Simulation summary

Within r2SCAN+SOC, V2CrFe (space group Fm-3m) (on the lattice of V2MoFe) (remark: doubtful: the run may have ended in a false, metastable or unconverged electronic or spin state) is found to have a density of states within about 0.2 eV of the Fermi level of 0.366 states/eV per atom, a largest spin moment on one atom of 0.052 μB and a largest orbital moment on one atom, in size of 0.001 μB.